Calculated properties

| formula | space group | case | method | remark | result |
|---|---|---|---|---|---|
| CuInO5P | Pnma | neutral copper monovacancy, under copper-rich conditions | r²SCAN | - | defect formation energy 3.13 eV |
| α-La2O9W2 | - | self-trapped hole | r²SCAN | - | energy gain upon self-trapping 0.83 eV; level energy relative to the VBM (E − E_VBM) 2.24 eV; structural distortion energy ΔE_dist 1.41 eV; barrier height for site-to-site hopping 0.55 eV |
| BaO9Ti4 | Pmmn | titanium self-interstitial | r2SCAN with HSE06 band edges | further charges may be stable | number of singly occupied orbitals in the +4 charge state 0.00; number of singly occupied orbitals in the +3 charge state 1; number of singly occupied orbitals in the +2 charge state 2; number of singly occupied orbitals in the +1 charge state 1; number of singly occupied orbitals in the 0 charge state 0.00 |
| Se3Zr | P2_1/m | antimony at the selenium position, 2e (0.61, 0.25, 0.83) | HSE06 | - | transition level ε(0/-) measured from the VBM 0.71 eV; transition level ε(0/-) measured down from the CBM 0.33 eV |
| CrB-type CoTh(010) slab | - | terminated by Th over Co | r²SCAN | - | change in distance of the outermost Th atoms from the slab midplane on relaxation -0.01 Å |
| I4LiO12Pd | P-1 | - | r2SCAN+rVV10 | - | exfoliation energy (E_exf) 37.8 meV/Å^2; E_exf 64 meV per atom; ionisation energy of the monolayer 6.25 eV |
| chalcostibite CuS2Sb | - | copper monovacancy, in the growth environment that most promotes this defect | r2SCAN+rVV10 with HSE06 band edges | further charges may be stable | ΔE_f(q = -1) with the Fermi energy at the VBM 0.99 eV |
| MgO | Fm-3m | Al migration by the interstitial mechanism, rock-salt, charge +1 | HSE06 | - | migration barrier for 3D diffusion 1.60 eV |
| CaTiTeO6 | P312 | Al on Ti's site | r2SCAN with HSE06 band edges | - | transition level ε(0/-) measured from the VBM 1.54 eV; transition level ε(0/-) measured down from the CBM 2.75 eV |
| perovskite NO2SrTa(100) slab | - | terminated by O over SrTaN, from the bulk band edges | r²SCAN | - | ionisation energy 4.76 eV |
| RbW3Cl9 | P-3 | (0001) surface, ending in Rb over 6 Cl, from the bulk band edges | r2SCAN+U | - | ionisation energy 6.41 eV |
| B-Ta2O5 | C2/c | interstitial Mg | DD-RSH-CAM | further charges may be stable | zero-phonon transition energy for hole capture by the q = +1 defect 4.99 eV; lattice reorganization energy λ (h⁺ capture, initial q = +1) 0.78 eV; average vibrational quantum for hole capture by a center of charge +1 92 meV; HR factor S, lower limit (h⁺ capture, charge state +1) 8.5; classical hole capture barrier (q = +1) 5.69 eV; free-to-bound emission peak (radiative hole capture, initial q = +1) 4.21 eV |